DFT results

## BaPdAgSn2 in #119
r2SCAN results
Ba 5d partial density of states at the Fermi level per eV per Ba atom: 0.58
Pd 4d partial density of states at the Fermi level per eV per Pd atom: 0.30
Ag 4d partial density of states at the Fermi level per eV per Ag atom: 0.073
Sn 5s partial density of states at the Fermi level per eV per Sn atom: 0.053
Sn 5p partial density of states at the Fermi level per eV per Sn atom: 0.59

## TiNb2Au in #123
r2SCAN results
Ti 3d partial density of states at the Fermi level per eV per Ti atom: 1.22
Nb 4d partial density of states at the Fermi level per eV per Nb atom: 1.05
Au 5d partial density of states at the Fermi level per eV per Au atom: 0.22

## BaNiIn3 in #107
r2SCAN results
Ba 5d partial density of states at the Fermi level per eV per Ba atom: 0.62
Ni 3d partial density of states at the Fermi level per eV per Ni atom: 0.71
In 5s partial density of states at the Fermi level per eV per In atom: 0.057
In 5p partial density of states at the Fermi level per eV per In atom: 0.45

## Zr3Pd4Zn4 in #71
r2SCAN results
Zr 4d partial density of states at the Fermi level per eV per Zr atom: 1.33
Pd 4d partial density of states at the Fermi level per eV per Pd atom: 0.27
Zn 3d partial density of states at the Fermi level per eV per Zn atom: 0.010

## ZrNi2Ga2 in #129
r2SCAN results
Zr 4d partial density of states at the Fermi level per eV per Zr atom: 1.10
Ni 3d partial density of states at the Fermi level per eV per Ni atom: 0.54
Ga 4s partial density of states at the Fermi level per eV per Ga atom: 0.022
Ga 4p partial density of states at the Fermi level per eV per Ga atom: 0.29

## SrCo2Ge2 in I4/mmm
r2SCAN results
Sr 4d partial density of states at the Fermi level per eV per Sr atom: 0.16
Co 3d partial density of states at the Fermi level per eV per Co atom: 0.38
Ge 4s partial density of states at the Fermi level per eV per Ge atom: 0.031
Ge 4p partial density of states at the Fermi level per eV per Ge atom: 0.18

## La3Au4Ge4 in Immm
r2SCAN results
La 5d partial density of states at the Fermi level per eV per La atom: 0.58
La 4f partial density of states at the Fermi level per eV per La atom: 0.066
Au 5d partial density of states at the Fermi level per eV per Au atom: 0.084
Ge 4s partial density of states at the Fermi level per eV per Ge atom: 0.016
Ge 4p partial density of states at the Fermi level per eV per Ge atom: 0.24

## NbPd12Cu3 in #123
r2SCAN results
Nb 4d partial density of states at the Fermi level per eV per Nb atom: 0.66
Pd 4d partial density of states at the Fermi level per eV per Pd atom: 0.85
Cu 3d partial density of states at the Fermi level per eV per Cu atom: 0.18

## Ti4VIr3 in #47
r2SCAN results
Ti 3d partial density of states at the Fermi level per eV per Ti atom: 0.47
V 3d partial density of states at the Fermi level per eV per V atom: 0.69
Ir 5d partial density of states at the Fermi level per eV per Ir atom: 0.40

## CaGaGe in P63/mmc
r2SCAN results
Ca 3d partial density of states at the Fermi level per eV per Ca atom: 0.28
Ga 4s partial density of states at the Fermi level per eV per Ga atom: 0.061
Ga 4p partial density of states at the Fermi level per eV per Ga atom: 0.21
Ge 4s partial density of states at the Fermi level per eV per Ge atom: 0.009
Ge 4p partial density of states at the Fermi level per eV per Ge atom: 0.11

## Mo5As4 in #87
r2SCAN results
Mo 4d partial density of states at the Fermi level per eV per Mo atom: 0.62
As 4s partial density of states at the Fermi level per eV per As atom: 0.010
As 4p partial density of states at the Fermi level per eV per As atom: 0.092

## YNiGa3 in Pnma
r2SCAN results
Y 4d partial density of states at the Fermi level per eV per Y atom: 0.54
Ni 3d partial density of states at the Fermi level per eV per Ni atom: 0.35
Ga 4s partial density of states at the Fermi level per eV per Ga atom: 0.030
Ga 4p partial density of states at the Fermi level per eV per Ga atom: 0.21

## MgZnMn4S8 in I-4m2
r2SCAN results
Zn 3d partial density of states at the Fermi level per eV per Zn atom: 0.008
Mn 3d partial density of states at the Fermi level per eV per Mn atom: 0.36
S 3p partial density of states at the Fermi level per eV per S atom: 0.28

## RaNbO3 in #221
r2SCAN results
Ra 6d partial density of states at the Fermi level per eV per Ra atom: 0.035
Nb 4d partial density of states at the Fermi level per eV per Nb atom: 1.06
O 2p partial density of states at the Fermi level per eV per O atom: 0.059

## Ta2MoPt in #123
r2SCAN results
Ta 5d partial density of states at the Fermi level per eV per Ta atom: 0.94
Mo 4d partial density of states at the Fermi level per eV per Mo atom: 0.33
Pt 5d partial density of states at the Fermi level per eV per Pt atom: 0.51

## Y2IrPtIn4 in #38
r2SCAN results
Y 4d partial density of states at the Fermi level per eV per Y atom: 0.74
Ir 5d partial density of states at the Fermi level per eV per Ir atom: 0.39
Pt 5d partial density of states at the Fermi level per eV per Pt atom: 0.18
In 5s partial density of states at the Fermi level per eV per In atom: 0.039
In 5p partial density of states at the Fermi level per eV per In atom: 0.38

## Sr2SnSbSe5 in #36
r2SCAN+rVV10 results
Sr 4d partial density of states at the Fermi level per eV per Sr atom: 0.046
Sn 5s partial density of states at the Fermi level per eV per Sn atom: 0.18
Sn 5p partial density of states at the Fermi level per eV per Sn atom: 0.085
Sb 5s partial density of states at the Fermi level per eV per Sb atom: 0.007
Sb 5p partial density of states at the Fermi level per eV per Sb atom: 0.49
Se 4p partial density of states at the Fermi level per eV per Se atom: 0.11

## Mg3IrPd2Sn3 in #189
r2SCAN results
Ir 5d partial density of states at the Fermi level per eV per Ir atom: 0.32
Pd 4d partial density of states at the Fermi level per eV per Pd atom: 0.22
Sn 5s partial density of states at the Fermi level per eV per Sn atom: 0.10
Sn 5p partial density of states at the Fermi level per eV per Sn atom: 0.44

## Pd5Cu4Au4 in #87
r2SCAN results
Pd 4d partial density of states at the Fermi level per eV per Pd atom: 0.48
Cu 3d partial density of states at the Fermi level per eV per Cu atom: 0.16
Au 5d partial density of states at the Fermi level per eV per Au atom: 0.088

## Ag2PbBiF8 in P-1
r2SCAN results
Ag 4d partial density of states at the Fermi level per eV per Ag atom: 2.29
Pb 6s partial density of states at the Fermi level per eV per Pb atom: 0.061
Pb 6p partial density of states at the Fermi level per eV per Pb atom: 0.022
Bi 6s partial density of states at the Fermi level per eV per Bi atom: 0.028
Bi 6p partial density of states at the Fermi level per eV per Bi atom: 0.036
F 2p partial density of states at the Fermi level per eV per F atom: 0.26

## Ta2NbBe9 in #166
r2SCAN results
Ta 5d partial density of states at the Fermi level per eV per Ta atom: 0.59
Nb 4d partial density of states at the Fermi level per eV per Nb atom: 0.61

## NaMn3I8 in #166
r2SCAN+U+rVV10 results
Mn 3d partial density of states at the Fermi level per eV per Mn atom: 0.30
I 5p partial density of states at the Fermi level per eV per I atom: 0.93

## MgRh5Zn4 in #123
r2SCAN results
Rh 4d partial density of states at the Fermi level per eV per Rh atom: 0.71
Zn 3d partial density of states at the Fermi level per eV per Zn atom: 0.023

## CrCu4Sn in #216
r2SCAN results
Cr 3d partial density of states at the Fermi level per eV per Cr atom: 0.43
Cu 3d partial density of states at the Fermi level per eV per Cu atom: 0.067
Sn 5s partial density of states at the Fermi level per eV per Sn atom: 0.084
Sn 5p partial density of states at the Fermi level per eV per Sn atom: 0.34